gaseous diethyltellurium (TeEt2), Te atom (bonded to 2 C), molecule in vacuo by r2SCAN ΔSCF on r2SCAN+rVV10 geometries (remark: its lab check passed, but lacked some of these elements; its calibration, in a metal, may not carry over) → E_B(Te 3d5/2) (E_vac = 0, calibrated to one experimental line) 579.30 eV